First-principles data

According to r2SCAN meta-GGA, Cu3TaTe2S2 [Cmm2] has a formation energy of -0.52 eV per atom.